Compound & Space group & Case & Functional & Remark & Energy of formation [eV] \\
\hline
CaTi₂Ir₃ & #123 & neutral Ir interstitial, 54-atom cell, from the pure elements & r2SCAN+SOC & doubtful: it includes the strain energy of another functional's geometry & 3.3 \\
In₃P₂As & #25 & neutral P vacancy (site 1 of 3), 24-atom cell, from the pure elements & PBEsol & - & 2.3 \\
Pb₃CdSn₃Te₇ & #1 & neutral Te-on-Sn antisite (site 3 of 3), 28-atom cell, from the pure elements & r2SCAN & - & 1.2 \\
Ge₃Si & #26 & neutral Si-on-Ge antisite (site 3 of 3), 32-atom cell, Ge-rich & r2SCAN & - & -0.1 \\